Computed values

| compound | space group | theory | atomic volume [Å³/atom] |
|---|---|---|---|
| O4RuTc | #113 | SCAN | 11 |
| MgSc4Si2 | #157 | r²SCAN | 21 |